Computed values

Ag2K2Se4Ti in C222 | DFT-r2SCAN | calculated smallest direct gap: 1.719 eV
Al3Co in Cmcm | SevenNet-0 (machine-learned potential) | volume: 14 Å³/atom
W4AuSnC2 in P-6m2 | r2SCAN+SOC | volume: 14 Å³/atom
Ba3Hf3PSb5 in Cm | DFT-PBEsol | longitudinal speed of sound in a polycrystal: 3.560 km/s | transverse speed of sound in a polycrystal: 1.943 km/s | elastic Debye temperature: 208.5 K
HgW3 in Pm-3n | DFT-PBEsol | density: 19.15 g/cm³ | mean distance to the nearest neighbour: 2.611 Å | lattice constant a: 5.072 Å | mean distance from the W site to its 14 nearest neighbours: 2.947 Å
In3AlP3Sb in R3m | DFT-HSE06 | lattice constant a: 8.395 Å | lattice constant c: 10.37 Å | density: 4.614 g/cm³ | mean distance to the nearest neighbour: 2.500 Å | mean distance from In to its 4 nearest neighbours: 2.619 Å
CaSb8Sr3 in Cm | DFT-PBEsol | formation energy: -0.7 eV/atom
CdHgS4Zn2 in I-4 | r2SCAN+D3(BJ) | formation energy: -0.8 eV/atom
BaBr2O2SrZn in Cm | MACE-MPA-0 (machine-learned potential) | bulk modulus: 34 GPa
CuSi2Zr in P4/nmm | DFT-r2SCAN | formation energy: -0.5 eV/atom
GeInSbTe4 in R3m, +2% biaxial strain in the (0001) plane, other dimensions held | rev-vdW-DF2 | calculated smallest direct gap: 0.630 eV
La2O6PbTi in R-3 | rSCAN (remark: doubtful: it includes the strain energy of another functional's geometry) | formation energy: -3.1 eV/atom
Hf2Se8SnZr in P3m1 | DFT-r2SCAN | calculated smallest direct gap: 1.331 eV
Cd4S3Te in P3m1 | HLE16 | mean electron effective mass: 0.22 m_e
Al2As3B in P3m1 | PBEsol on HSE06 bands with spin–orbit coupling | electron mobility at 300 K (mean over directions): 1556 cm²/(V s) | electron mobility at 300 K (in the basal plane): 2003 cm²/(V s) | electron mobility at 300 K (along c): 662.9 cm²/(V s) | hole mobility at 300 K (mean over directions): 448.2 cm²/(V s) | hole mobility at 300 K (in the basal plane): 599.7 cm²/(V s) | hole mobility at 300 K (along c): 145.2 cm²/(V s)
Br2LiO4Sb3 in Amm2 | DFT-PBEsol | hole mass (harmonic mean over directions): 0.791 m_e | shear modulus (Hill average): 28.76 GPa | Young's modulus (Hill average): 72.88 GPa | Poisson's ratio (Hill average): 0.267 | longitudinal speed of sound in a polycrystal: 3.959 km/s
Sc3In3Al2N8 in P2/m, -1% uniaxial strain along [010] | DFT-HSE06 | calculated smallest direct gap: 3.401 eV
AgCo2CuO4 in P-6m2 | DFT-PBEsol | mean electron effective mass: 0.57 m_e
InPd3 in Pm-3m, +1.5% biaxial strain in the (111) plane | DFT-r2SCAN | density of states within about 0.2 eV of the Fermi level: 0.742 states/eV per atom | mean Fermi velocity: 3.799 10⁵ m/s | energy relative to the unstrained cell: 5.477 meV/atom | mean in-plane stress, positive in tension: 3.504 GPa
Mg3O4Zn in C2/m, -1.5% biaxial strain in the (100) plane | DFT-r2SCAN | lattice constant a: 9.944 Å | lattice constant b: 2.939 Å | lattice constant c: 5.085 Å | density: 4.589 g/cm³ | mean distance to the nearest neighbour: 2.082 Å | shortest distance from O to its first shell of neighbours: 2.074 Å
cubic AgBiCl6Cs2, -0.8% biaxial strain in the (001) plane | PBE0 | calculated band gap: 3.5 eV; vs measured: unstrained AgBiCl6Cs2 (elpasolite (double perovskite), Fm-3m): band gap = 2.77 eV (powder, indirect)
AsFe3Ni3Sb2 in P-6 | DFT-HSE06 (remark: not the ground state) | net magnetic moment: 0.9 μB/atom
Al2HfRu in F-43m | DFT-HSE06 | calculated smallest direct gap: 0.530 eV
Bi3Rh4SbZr4 in P-43m | DFT-PBEsol | birefringence (extraordinary less ordinary index): 0.000
CsIrS2 in R3m | DFT-PBEsol | elastic constant C13: 41.08 GPa | elastic constant C33: 109.9 GPa | elastic constant C44: 32.11 GPa | Poisson's ratio (Hill average): 0.272 | longitudinal speed of sound in a polycrystal: 4.250 km/s | transverse speed of sound in a polycrystal: 2.377 km/s
Mg3O8SnZn3 in C2/m | DFT-r2SCAN | static dielectric constant: 14
Cl2HK in I4/mcm | DFT-r2SCAN (remark: doubtful) | hole mass (harmonic mean over directions): 1.393 m_e
Ca3Zn2Ga in P4/mmm, -1% biaxial strain in the (100) plane | DFT-HSE06 | density of states within about 0.2 eV of the Fermi level: 0.494 states/eV per atom | energy relative to the unstrained cell: 1.018 meV/atom | mean in-plane stress, positive in tension: -0.547 GPa
CaGe2In2 in P-3m1 | DFT-PBEsol | resistivity times mean free path, ρλ (in the basal plane): 43.50 10⁻¹⁶ Ω m² | resistivity times mean free path, ρλ (along c): 86.52 10⁻¹⁶ Ω m² | Poisson's ratio (Hill average): 0.267 | longitudinal speed of sound in a polycrystal: 3.917 km/s | transverse speed of sound in a polycrystal: 2.210 km/s | elastic Debye temperature: 252.2 K
C2GeSiTi4 in P-6m2 | HISS | density of states within about 0.2 eV of the Fermi level: 0.278 states/eV per atom
W6GeSi2 in P-62m | TM | volume: 15 Å³/atom
CdFO2Sb in P2_1/m | DFT-HSE06 | calculated band gap: 3.2 eV